Simulation summary

Within DFT (r2SCAN), HgN4H8Cl2 (C2/m) (on the lattice of ZnN4H8Cl2) is found to have a theoretical direct band gap of 3.413 eV. CaCu2ZrS4 (I222, no. 23) (at a pressure of 3 GPa) was studied in DFT (r2SCAN), where its median photon energy hν for optical transitions equals 3.960 eV. In2O3 (C2/m, no. 12) (under biaxial strain of +1.5% in the (001) plane) was studied in DFT (r2SCAN), where its length of lattice vector a equals 13.91 Å, its unit-cell parameter b equals 3.359 Å, its unit-cell parameter c equals 8.174 Å, its mass density equals 7.376 g/cc, its average nearest-neighbor distance equals 2.137 Å and its minimum first-shell distance around In equals 2.111 Å. When unstrained In2O3 (D5_3, Ia-3) is measured, the density is 7.179 g/cm³. Within LAK, NaLi2MoO4 (P-42c, no. 112) is found to have a hole effective mass (harmonic mean over directions) of 2.545 m0 and a largest on-site spin moment of 0.728 μ_B.